Simulation summary

Si substituting for C (next to 3 Ta and 3 V) in TiTa2VC3 [R3m] (1 in 12) was studied in DFT (PBEsol), where its substitution energy equals 1.94 eV.
Ga substituting for Cd (site 3 of 3) in Cd3Zn3SSe5 [P3m1] (1 in 9) was studied in MACE-MPA-0 (machine-learned potential), where its substitution energy equals 0.26 eV.
The Ta_Hf defect (6-fold site) in cubic Hf2 Rh1 [Fd-3m, #227] (1 out of 16) was studied in r2SCAN+SOC (remark: doubtful: it includes the strain energy of another functional's geometry), where its substitution energy equals 0.57 eV.
The P_Se defect (3-fold site) in trigonal Bi1 Sb5 Se2 Te7 [P3m1, #156] (1 out of 6) was studied in optB88-vdW (remark: doubtful: it includes the strain energy of another functional's geometry), where its substitution energy equals 1.18 eV.
Within DFT (LDA), Ti substituting for Fe (site 2 of 2) in FeSi2 [Cmce] (1 in 8) (remark: doubtful: it includes the strain energy of another functional's geometry) is found to have a substitution energy of 2.53 eV.
The Au_Ag defect in cubic silver tetracyanoborate [P-43m, #215] (1 out of 4) was studied in DFT (r2SCAN), where its substitution energy equals 0.95 eV.
The W_Nb defect in cubic Mo1 Nb2 Ti1 [Fm-3m, #225] (1 out of 32) was studied in rMS-RPBEl (remark: doubtful: it includes the strain energy of another functional's geometry), where its substitution energy equals -0.04 eV.
Within DFT (PBEsol), the Zr_Ca defect in orthorhombic Ca1 Cu1 In2 [Cmcm, #63] (1 out of 8) is found to have a substitution energy of 1.03 eV.